{"formula": "CaF2(111) surface", "case": "ligand transfer F* + TiCl4 → Cl* + TiFCl3, which hands Cl to a top Ca atom (originally bonded to 7 F), 1.52 nm² cell", "xc": "r2SCAN+rVV10", "zero-point correction to the activation barrier (from the adsorbed state) [eV]": 0.01, "zero-point correction to the transition-state energy (relative to the separated reactants) [eV]": 0.04, "zero-point correction to the adsorption energy before reaction [eV]": 0.03, "zero-point correction to the reaction energy (from the separated reactants to the separated products) [eV]": 0.01}
{"formula": "fluorine-terminated rutile SnO2(110) at 9.3 F nm⁻²", "case": "ligand transfer F* + TiCl4 → Cl* + TiFCl3, which hands Cl to a top Sn atom (originally bonded to 5 O and 1 F), 1.29 nm² cell", "xc": "r2SCAN+rVV10", "remark": "sensitive to the slab's thickness", "zero-point correction to the activation barrier (from the adsorbed state) [eV]": 0.00, "zero-point correction to the transition-state energy (relative to the separated reactants) [eV]": 0.02, "zero-point correction to the adsorption energy before reaction [eV]": 0.02, "zero-point correction to the reaction energy (from the separated reactants to the separated products) [eV]": 0.00}
{"formula": "(0001)-oriented beta-Si3N4 with surface concentrations of 6.0 NH2/nm2 and 6.0 NH/nm2", "case": "reaction N-H* + Sn(tBu)(NMe2)3 → N-Sn(tBu)(NMe2)2* + HNMe2 (first ligand exchange), 1.50 nm² cell", "xc": "r2SCAN+rVV10", "zero-point correction to the activation barrier (from the adsorbed state) [eV]": -0.11, "zero-point correction to the transition-state energy (relative to the separated reactants) [eV]": -0.09, "zero-point correction to the adsorption energy before reaction [eV]": 0.02, "zero-point correction to the reaction energy (from the separated reactants to the separated products) [eV]": 0.04}
{"formula": "Ge(111) with a single hydrogen atom chemisorbed on each first-layer germanium atom", "case": "etch step (*Ge)GeHF2 + HCl(g) → *GeH + GeHClF2(g) (HCl breaking the last Ge-Ge back bond), 1.25 nm² cell", "xc": "r2SCAN+rVV10", "zero-point correction to the activation barrier (from the adsorbed state) [eV]": -0.08, "zero-point correction to the transition-state energy (relative to the separated reactants) [eV]": -0.04, "zero-point correction to the adsorption energy before reaction [eV]": 0.04, "zero-point correction to the reaction energy (from the separated reactants to the separated products) [eV]": 0.04}
{"formula": "otherwise H-terminated Si(001)-(2×1)", "case": "reaction GeH3SiH3(g) → GeH2SiH3* + H* (dissociative adsorption) at neighbouring atoms of two dimers in one row (bare Si and bare Si), 2.36 nm² cell", "xc": "r2SCAN+rVV10", "zero-point correction to the activation barrier (from the adsorbed state) [eV]": -0.02, "zero-point correction to the transition-state energy (relative to the separated reactants) [eV]": -0.01, "zero-point correction to the adsorption energy before reaction [eV]": 0.00, "zero-point correction to the reaction energy (from the separated reactants to the product) [eV]": 0.05}
{"formula": "(101) surface of α-cristobalite SiO2 with 4.9 Q³ silanols per nm²", "case": "reaction O-GaEt2* + H → O-GaEt(CH2CH2)* + H2 (hydrogen abstraction by a radical; following O-H* + GaEt3 → O-GaEt2* + C2H6; the grafted Ga is bonded to one O and one OH of the surface), 1.63 nm² cell", "xc": "r2SCAN+rVV10", "zero-point correction to the activation barrier (from the adsorbed state) [eV]": -0.07, "zero-point correction to the transition-state energy (relative to the separated reactants) [eV]": -0.08, "zero-point correction to the reaction energy (from the separated reactants to the separated products) [eV]": -0.12}
{"formula": "clean (010)-oriented β-Ga2O3 surface", "case": "etch step CH3F(g) → CH3 (on 1 O) + F (on 2 Ga), with the surface's Ga-O parted (CH3F breaking its C-F bond), 1.37 nm² cell", "xc": "r2SCAN+rVV10", "remark": "the surface is metastable, as it has a lower form", "zero-point correction to the activation barrier (from the adsorbed state) [eV]": -0.08, "zero-point correction to the transition-state energy (relative to the separated reactants) [eV]": -0.03, "zero-point correction to the adsorption energy before reaction [eV]": 0.05, "zero-point correction to the reaction energy (from the separated reactants to the product) [eV]": 0.07}